Computed values

According to HSE06-D3(BJ) on r²SCAN+rVV10 geometries, a bilayer of WSSe (Se-W-S from the bottom) on MoSSe (S-Mo-Se from the bottom) in AbA CaC stacking (sites lettered from the bottom, anions in capitals, strained to a common lattice) (remark: not checked against measurements; sensitive to the layer spacing, which this method didn't relax) has an energy relative to AbA BcB stacking of -1.60 meV per unit cell.

According to rev-vdW-DF2, a parallel bilayer of WS2 midway between AbA BcB and AbA CaC stacking (at -1% biaxial strain, sites lettered from the bottom, anions in capitals) (remark: not checked against measurements; sensitive to the choice of valence shells) has an energy relative to AbA BcB stacking of 14.72 meV per unit cell and a spacing of the atomic planes bounding the van der Waals gap of 3.176 angstrom.

According to optB86b-vdW, a parallel bilayer of MoSe2 in AbA AbA stacking (at -1% biaxial strain, sites lettered from the bottom, anions in capitals) (remark: not checked against measurements; sensitive to the choice of valence shells) has an energy relative to AbA BcB stacking of 71.23 meV per unit cell and a spacing of the atomic planes bounding the van der Waals gap of 3.794 angstrom.

At the r²SCAN+rVV10 level, a bilayer of WSSe (Se-W-S from the bottom) on MoSe2 with its upper layer shifted 5/6 of the cell's long diagonal from AbA AbA stacking (sites lettered from the bottom, anions in capitals, strained to a common lattice, AbA BcB is at 1/3) (remark: not checked against measurements) shows an energy relative to AbA BcB stacking of 40.66 meV per unit cell, a spacing of the atomic planes bounding the van der Waals gap of 3.632 angstrom and an electrostatic potential jump from the vacuum below to the vacuum above of -671.4 mV.

At the DFT (LDA) level, a parallel bilayer of MoS2 in AbA AbA stacking (at -1% biaxial strain, sites lettered from the bottom, anions in capitals) (remark: not checked against measurements) shows an energy relative to AbA BcB stacking of 66.44 meV per unit cell and a spacing of the atomic planes bounding the van der Waals gap of 3.663 angstrom.

At the optB86b-vdW level, a two-layer vdW heterostructure stacked AbA CaC with MoSe2 beneath H-WSTe (S-W-Te from the bottom) (stacking listed bottom to top, anions in uppercase, layers strained to a common in-plane lattice constant) (remark: not checked against measurements; sensitive to the choice of valence shells) shows an energy relative to AbA BcB stacking of 6.73 meV per unit cell and a spacing of the atomic planes bounding the van der Waals gap of 3.088 angstrom.

According to r²SCAN+rVV10, a bilayer of WSSe (S-W-Se from the bottom) midway between AbA BcB and AbA CaC stacking (site order: bottom to top, uppercase = anion) (remark: not checked against measurements) has an energy relative to AbA BcB stacking of 16.71 meV per unit cell, a spacing of the atomic planes bounding the van der Waals gap of 3.311 angstrom and an electrostatic potential jump from the vacuum below to the vacuum above of 1369.8 mV.

According to rev-vdW-DF2, a bilayer of MoSSe (S-Mo-Se from the bottom) on MoSSe (Se-Mo-S from the bottom) in AbA AbA stacking (sites lettered from the bottom, anions in capitals) (remark: not checked against measurements; sensitive to the choice of valence shells) has an energy relative to AbA BcB stacking of 78.61 meV per unit cell and a spacing of the atomic planes bounding the van der Waals gap of 3.618 angstrom.

According to DFT (LDA), a bilayer of H-MoSTe (S-Mo-Te from the bottom) on MoSe2 midway between AbA BcB and AbA CaC stacking (stacking listed bottom to top, anions in uppercase, layers strained to a common in-plane lattice constant) (remark: not checked against measurements) has an energy relative to AbA BcB stacking of 28.82 meV per unit cell, a spacing of the atomic planes bounding the van der Waals gap of 3.037 angstrom and an electrostatic potential jump from the vacuum below to the vacuum above of 1323.9 mV.

At the r²SCAN+rVV10 level, a parallel bilayer of H-WTe2 on H-MoTe2 with its upper layer shifted 5/12 of the cell's long diagonal from AbA AbA stacking (sites lettered from the bottom, anions in capitals, strained to a common lattice, AbA BcB is at 1/3) (remark: not checked against measurements) shows an energy relative to AbA BcB stacking of 9.97 meV per unit cell, a spacing of the atomic planes bounding the van der Waals gap of 3.659 angstrom and an electrostatic potential jump from the vacuum below to the vacuum above of 1.2 mV.

According to DFT (LDA), bilayer MoSe2 (bottom)/MoSSe (top, S-Mo-Se going up) with stacking sequence AbA CaC (stacking listed bottom to top, anions in uppercase, layers strained to a common in-plane lattice constant) (remark: not checked against measurements) has an energy relative to AbA BcB stacking of 10.06 meV per unit cell, a spacing of the atomic planes bounding the van der Waals gap of 2.969 angstrom, an electrostatic potential jump from the vacuum below to the vacuum above of 664.7 mV, a rigid-layer shear mode frequency of 20.1 1/cm and an out-of-plane rigid-layer mode frequency of 32.2 1/cm.

According to optB86b-vdW, a parallel bilayer of H-MoTe2 in AbA AbA stacking (site order: bottom to top, uppercase = anion) (remark: not checked against measurements; sensitive to the choice of valence shells) has an energy relative to AbA BcB stacking of 90.45 meV per unit cell and a spacing of the atomic planes bounding the van der Waals gap of 4.172 angstrom.

According to DFT (LDA), bilayer WSe2 (bottom)/WSSe (top, S-W-Se going up) with stacking sequence AbA CaC (stacking listed bottom to top, anions in uppercase, layers strained to a common in-plane lattice constant) (remark: not checked against measurements) has an energy relative to AbA BcB stacking of 9.51 meV per unit cell, a spacing of the atomic planes bounding the van der Waals gap of 3.014 angstrom, an electrostatic potential jump from the vacuum below to the vacuum above of 672.9 mV, a rigid-layer shear mode frequency of 16.1 1/cm and an out-of-plane rigid-layer mode frequency of 26.6 1/cm.

At the r²SCAN+rVV10 level, a parallel bilayer of WS2 on MoS2 in AbA CaC stacking (sites lettered from the bottom, anions in capitals, strained to a common lattice) (remark: not checked against measurements) shows an energy relative to AbA BcB stacking of -0.90 meV per unit cell, a spacing of the atomic planes bounding the van der Waals gap of 3.120 angstrom, an electrostatic potential jump from the vacuum below to the vacuum above of 85.4 mV, a rigid-layer shear mode frequency of 19.1 1/cm, an out-of-plane rigid-layer mode frequency of 32.7 1/cm and an electron transfer between the layers (positive when the upper layer gains electrons) of -2.62 ×10¹² cm⁻².